First-principles data

Mo3S4Se2, sheet, +1% biaxial strain in its plane
functional: DFT (LDA)
remark: doubtful
electron affinity: 4.6 eV

Ga4Te2SeS, two-dimensional structure, +2.4% biaxial strain in its plane
functional: SCAN
remark: doubtful
electron affinity: 4.0 eV

gallium telluride (GaTe), sheet, isotropic in-plane strain of +2.4%
functional: DFT-PBE
electron affinity: 4.1 eV

MoO$_6$W, sheet
functional: DFT-PBE
remark: doubtful
electron affinity: 6.8 eV

MgO$_2$Sn, sheet
functional: PBE+D3
remark: doubtful
electron affinity: 1.3 eV

molybdenum disulphide (MoS$_2$), sheet, uniaxial strain ε$_{xx}$ = +3%, x ∥ shortest lattice vector
functional: revPBE
electron affinity: 4.4 eV

tungsten ditelluride (WTe$_2$), sheet
functional: HSE06@PBE
remark: doubtful: the step to a band edge, which was taken from another method's bands, may not hold here
electron affinity: 3.1 eV

I$_2$Li$_4$O, sheet
functional: MS2
electron affinity: 1.2 eV